Calculated properties

When interstitial C at the Σ7 (321)[-111] symmetric tilt grain boundary in bcc W (one carbon atom for every 0.38 nm² of grain boundary, elongated normal to it at 0 K with transverse dimensions constrained, 60-site bicrystal of least width 5.5 Å, boundaries separated by 13 Å, strain based on the clean bicrystal's length, positive values tensile) is calculated with r2SCAN, the normal stress σ at a strain of 0% is -2.7 GPa, the normal stress σ at a strain of 3% is 10.2 GPa, the normal stress σ at a strain of 6% is 20.3 GPa, the normal stress σ at a strain of 9% is 28.2 GPa, the normal stress σ at a strain of 12% is 33.6 GPa and the normal stress σ at a strain of 12.75% is 27.0 GPa.
When Mn substituting for Cu at the Σ5 (310)[001] symmetric tilt grain boundary in fcc Cu (one Mn atom per 0.20 nm² of boundary, pulled along its normal at 0 K with the lateral lattice held, 40-site bicrystal 3.6 Å across at its narrowest with boundaries 12 Å apart, strain counted from the clean bicrystal's length, tension positive) is calculated with r2SCAN (remark: not fully relaxed), the normal stress σ at a strain of 18.75% is 13.1 GPa, the normal stress σ at a strain of 19.5% is 12.8 GPa and the normal stress σ at a strain of 21% is 12.7 GPa.
We ran r2SCAN on the Σ5 (310)[001] symmetric tilt grain boundary in bcc Mo (0 K tensile test along the boundary normal without Poisson contraction, 52-site bicrystal, smallest width 5.2 Å, boundary separation 13 Å, cutoff energy 520 eV, strain referenced to the pristine bicrystal length, tensile positive) (remark: not fully relaxed) and found that its normal stress σ at a strain of 12% is 18.5 GPa.
When substitutional cadmium at the Σ7 (321)[-111] symmetric tilt grain boundary of fcc Al (one cadmium atom for every 0.30 nm² of grain boundary, elongated normal to it at 0 K with transverse dimensions constrained, 52-site bicrystal of least width 4.9 Å, boundaries separated by 14 Å, strain based on the clean bicrystal's length, positive values tensile) is calculated with r2SCAN (remark: not fully relaxed), the normal stress σ at a strain of 15% is 4.8 GPa and the normal stress σ at a strain of 24% is 4.1 GPa.
We ran RPBE on the Sigma 3 (112)[1-10] symmetric tilt GB in fcc iridium (0 K tensile test along the boundary normal without Poisson contraction, 32-site bicrystal, smallest width 2.7 Å, boundary separation 13 Å, cutoff energy 450 eV, strain referenced to the pristine bicrystal length, tensile positive) (remark: not fully relaxed) and found that its normal stress σ at a strain of 13.5% is 19.3 GPa, its normal stress σ at a strain of 15% is 22.2 GPa, its normal stress σ at a strain of 18% is 20.3 GPa and its normal stress σ at a strain of 21% is 22.4 GPa.